{"formula": "amorphous indium gallium zinc oxide with an atomic ratio of In:Ga:Zn = 2:1:3", "case": "Zn atom (bonded to 4 O; 3.56 Å from the defect) at an O vacancy holding one H (charge +1; as H on metal; the missing O was bonded to 2 In and 2 Zn; nearest metals Zn at 2.0 Å, In at 2.3 Å, In at 2.3 Å, Zn at 3.0 Å and Zn at 3.1 Å)", "xc": "DFT-r2SCAN", "remark": "not checked against measurements; a learned potential made the glass; without the cell's charged background, about 0.2 eV higher per unit of positive charge; with the core hole its sign may differ", "initial-state Zn 1s binding energy relative to the average for zinc in the defect-free film [eV]": 0.03, "initial-state Zn 1s core-level shift (CLS) from the same atom's binding energy in the pristine structure [eV]": 0.04}
{"formula": "theta-aluminium oxide", "case": "Mg_Al-Hᵢ associate, charge -1, spin 1/2, on the Al site with 6 O at a mean 1.93 Å, about C1 symmetry, nucleus: O with 3 Al at 1.76 to 1.82 Å, 2.52 Å from the atom with the most spin", "xc": "r2SCAN on HSE06 geometries", "remark": "this charge is never the stable one; in a test radical the isotropic part was over 25% off the all-electron value", "a_iso(¹⁷O) [MHz]": -42.0, "A_dip(¹⁷O) (A∥ = A_iso + 2A_dip) [MHz]": -7.11}
{"formula": "gaseous Cr(C6H6)(CO)", "case": "name: (benzene)(carbonyl)chromium", "xc": "ωB97M-V//ωB97X-D3(BJ)", "remark": "not checked against measurements; a ground state's spin is unsure; spin-contaminated", "EA (adiabatic) [eV]": 0.16}
{"formula": "alpha-quartz silicon dioxide", "case": "C_O-Kᵢ associate, charge 0, spin 1/2, about C1 symmetry, nucleus: Si with 3 O at 1.60 to 1.64 Å and 1 C at 1.84 Å, 1.84 Å from the atom with the most spin", "xc": "DFT-HSE06", "remark": "the isotropic part lacks core polarization", "isotropic part of the ²⁹Si hyperfine tensor [MHz]": 41.9, "²⁹Si anisotropic HFCC A_aniso (A∥ = A_iso + 2A_aniso) [MHz]": -1.26}
{"formula": "decomposition of adsorbed Al(CH₃CH(CH₂)CH₃)2(Me-amd) to adsorbed Al(CH₃CH(CH₂)CH₃)(Me-amd) and CH₃CH(CH₂)CH₃ on the (110) surface of RuAl terminated by aluminum and ruthenium", "case": "Me-amd: N,N'-dimethylacetamidinate", "xc": "r2SCAN+rVV10//rev-vdW-DF2", "remark": "this method puts whole depositions too far uphill; the slab's lower magnetic state isn't used", "ΔrE for separately adsorbed species [eV]": -0.44}
{"formula": "solid phase of SbBr₃", "case": "4 formula units per primitive unit cell of the Pnma molecular crystal", "xc": "rev-vdW-DF2", "remark": "this method missed its lab check on differences between like compounds; probably too high, as the crystal has no thermal expansion or disorder; the crystal's vibrations may need more k-points", "sublimation entropy ΔS_sub at 298 K and 1 bar [J/(mol K)]": 175}
{"formula": "bixbyite indium sesquioxide", "sg": "Ia3̄, No. 206", "case": "Ga_In-V_In associate, at In sites with 6 O neighbors (average 2.19 Å) and 6 O neighbors (average 2.19 Å), spin moment 0 μB in the -1 charge state and 1 μB in the -2 charge state, with the -1 charge state in a metastable structure", "xc": "HISS", "remark": "a lower electronic state was found; one charge is never the lowest (negative U); one vibration describes it poorly; the host also self-traps holes; from an extrapolated curve; such barriers missed their lab check, and real ones can be far lower", "Marcus barrier height for hole trapping at the defect with charge -2 [eV]": 0.10}
{"formula": "Mo", "sg": "Im-3m", "case": "N-P pair (interstitial N and P on Mo's site), 108-site supercell, 1.73 Å apart, sharing no host neighbours, N beside 5 Mo", "xc": "PBEsol on rescaled r2SCAN geometries", "remark": "not checked against measurements; the interaction reaches far, so further shells and periodic images may matter", "pair binding energy (positive when binding is favorable) [eV]": 0.674}
{"formula": "a 3-layer stack of MoSi2N4 in AbBcBbA CaAbAaC AcCbCcA stacking", "case": "sites lettered from the bottom, anions in capitals", "xc": "rev-vdW-DF2", "remark": "not checked against measurements; this method probably binds layers somewhat too strongly", "per-interface interlayer cohesive energy [meV Å⁻²]": 24.17}
{"formula": "initially clean Ge(100)-p(2×2) (asymmetric dimers) with 4.7 Br/nm² added", "case": "recoil ejection of Br from the surface, Br recoil perpendicular to and away from the surface, outermost site, 1 Br–Ge surface bond, cell area 1.28 nm², 0 K", "xc": "RPBE on r2SCAN geometries", "remark": "the same calculation in r2SCAN missed its lab check on differences between elements' cohesive energies", "energy to remove a neutral Br atom to infinity without relaxation [eV]": 2.68}
{"formula": "gaseous BH(iPr)2⁺", "case": "doublet, cation of: diisopropylborane", "xc": "ωB97X-D3(BJ)", "lowest Hirshfeld spin population on one isopropyl ligand": 0.39, "highest Hirshfeld spin population on one isopropyl ligand": 0.42}
{"formula": "rutile (titania)", "case": "Cu_Ti, net magnetization 4 μB (q = +1), 3 μB (q = 0)", "xc": "HISS", "remark": "the same atoms are lower as another defect; a real capture probably passes through an excited state; depends on the cell's size; the host also self-traps holes; from an extrapolated curve; such barriers missed their lab check, and real ones can be far lower", "classical hole capture barrier at charge 0 from the configuration coordinate diagram [eV]": 0.05, "Marcus barrier height for hole trapping at the defect with charge 0 [eV]": 0.03}
{"formula": "the gas-phase protolysis InCp + HI → InI + CpH", "xc": "transition-state theory with Eckart tunneling on CCSD(T)//ωB97X-D3(BJ)", "remark": "the same calculation in ωB97M-V missed its lab check on rates; its basis overbinds saddles with such heavy atoms, so the barrier is probably too low", "common logarithm of the high-pressure limiting rate coefficient in cm³ molecule⁻¹ s⁻¹ at 100 °C": -18.6, "common logarithm of the high-pressure limiting rate coefficient in cm³ molecule⁻¹ s⁻¹ at 200 °C": -17.4, "common logarithm of the high-pressure limiting rate coefficient in cm³ molecule⁻¹ s⁻¹ at 300 °C": -16.6, "common logarithm of the high-pressure limiting rate coefficient in cm³ molecule⁻¹ s⁻¹ at 400 °C": -16.0}
{"formula": "gas-phase oxidative addition TaHCp2 + CH3OH → TaH2(CH3O)Cp2", "xc": "transition-state theory with Eckart tunneling on ωB97M-V//ωB97X-D3(BJ)", "remark": "this method missed its lab check on rates; needs a change of spin, so may be far slower; may be far slower at low pressure; a path in another spin may be far faster; strong spin-orbit coupling is left out", "singlet-channel log₁₀[k∞(100 °C)/(cm³ molecule⁻¹ s⁻¹)]": -16.3, "singlet-channel log₁₀[k∞(200 °C)/(cm³ molecule⁻¹ s⁻¹)]": -16.1, "singlet-channel log₁₀[k∞(300 °C)/(cm³ molecule⁻¹ s⁻¹)]": -15.9, "singlet-channel log₁₀[k∞(400 °C)/(cm³ molecule⁻¹ s⁻¹)]": -15.7}
{"formula": "Cl-covered Si(001)-2×1", "case": "reaction P(SiH3)3(g) + Cl* → P(SiH3)2* + SiH3Cl(g) (exchange with a surface group; the two bonds swap partners) at a surface Si atom, 2.36 nm² cell", "xc": "HSE06-D3(BJ)//r2SCAN+rVV10 with a CCSD(T) cluster correction", "remark": "not checked against measurements; includes a rearrangement after desorption", "desorption energy of the gas-phase product [eV]": -0.25}
{"formula": "amorphous oxide of In and Ga in the atomic ratio 1:5", "case": "Ga atom (bonded to 5 O; 3.28 Å from the defect) at an O vacancy with one H 2.8 Å away (charge -1; as H on metal; the missing O was bonded to 3 Ga; the metals nearest to the vacant site are Ga at 1.5 Å, Ga at 1.7 Å, Ga at 2.2 Å, Ga at 3.2 Å and Ga at 3.3 Å)", "xc": "LAK on r2SCAN geometries", "remark": "such values missed their lab check; a learned potential made the glass; metals trap two of the electrons, and in HSE06 such forms are almost never as stable as charge +1", "quadrupole interaction constant C_Q of the ⁷¹Ga nucleus [MHz]": -15.8}
{"formula": "thermal ALD of CuAl on Al/Cu-terminated η2-CuAl(001) (axes b < c < a) from [CuI]3, then Al(CH3)3, then H2", "case": "doses: 10 Pa for 2 s then 100 Pa for 10 s then 100 Pa for 10 s, with 5 s purges", "xc": "a mean-field microkinetic model on rev-vdW-DF2 (worse than guessing on published processes)", "remark": "this model missed its lab check; growth may be false or begin too cold, as the functionals may put it too far downhill; growth from the precursor alone may be false; saturation is unsure, as dense layers rebuild the surface; by-products leave only because the model's crowding weakens their binding; unlimited, CVD-like growth from an endless supply of gas, off the film's composition, with solid C favoured; growth may be false, as a reactant would probably just condense", "net per-cycle Al growth at 100 °C [atoms/nm²]": 0.00, "net per-cycle Cu growth at 100 °C [atoms/nm²]": 0.44}
{"formula": "O vacancy near the interface of Hf₀.₅Zr₀.₅O₂/SiO₂ on the Si(001) substrate", "case": "0.1 Å into the amorphous SiO2 from interface 2, the first interface of SiO2 with Hf0.5Zr0.5O2", "xc": "TASK", "remark": "one site in one model; the same calculation in HSE06 missed its lab check", "+2/+1 trap level above the silicon valence band edge [eV]": 0.87}
{"formula": "Al_Ga centre near the interface of Al₂O₃-capped GaN(0001)", "case": "in GaN, 3.5 Å from interface 1 (GaN (0001), Ga face, against Al₂O₃), 4 N neighbours", "xc": "HISS", "remark": "one site in one model; shallow levels aren't counted", "thermodynamically stable charge state for all Fermi levels in the GaN gap [e]": 0.00}
{"formula": "interstitial O near the interface of SiO2 on 4H-SiC(11-20)", "case": "0.8 Å into the amorphous SiO2 from interface 1, bonded to 2 Si at charge 0, bonded to 2 Si at charge -2", "xc": "TASK", "remark": "one site in one model; a metastable level in HSE06; its rebonding leaves an atom further out short of a bond; the defect moves or rebonds away from this site; its depth differs with its charge; the same calculation in HSE06 missed its lab check", "E(0/-1) − EV in terms of the 4H-SiC valence band edge [eV]": 1.15}
{"formula": "beta-trisilicon tetranitride", "case": "B_Si-C_Si associate, net magnetization 0 μB (q = -1), 1 μB (q = -2)", "xc": "DFT-r2SCAN", "remark": "the pair isn't bound at some charges; from an extrapolated curve; such barriers missed their lab check, and real ones can be far lower", "classical barrier for electron capture at charge state -1 (configuration-coordinate diagram) [eV]": 0.13}
{"formula": "α-Ga₂O₃ (R-3c) doped with Nb on 3.12% of the Ga sites (1.3×10²¹ cm⁻³)", "case": "neutral dopants arranged periodically, cell fixed to the undoped r2SCAN cell", "xc": "DFT-r2SCAN", "remark": "not checked against measurements; dopant states pin the Fermi level, so the carrier count is an estimate", "change in the Fermi level's height above the CBM on including SOC (rigid bands of the undoped host filled with as many electrons) [eV]": 0.000}
{"formula": "the reaction Ru(cymene)(chd)(g) + 5 CH3CH2OH(g) → Ru(s) + 5 CH3CHO(g) + 8 C2H4(g)", "case": "chd: 1,3-cyclohexadiene, cymene: p-cymene", "xc": "RPBE//rev-vdW-DF2", "remark": "this method missed its lab check, putting depositions too far uphill", "reaction energy (electronic) [eV]": 4.93, "reaction free energy ΔG(T = 200 °C, pi = 1 bar for each gas) [eV]": -1.87, "reaction free energy ΔG(T = 300 °C, pi = 1 bar for each gas) [eV]": -3.10, "reaction free energy ΔG(T = 400 °C, pi = 1 bar for each gas) [eV]": -4.31}
{"formula": "reaction Co(iPr-dad)2* → Co(iPr-dad)* + iPr-dad* on Co/Si-terminated CoSi2(110)", "case": "iPr-dad: 1,4-diisopropyl-1,4-diazabutadiene", "xc": "optB88-vdW//rev-vdW-DF2", "remark": "this method puts whole depositions too far uphill", "ΔrE for separately adsorbed species [eV]": -3.66}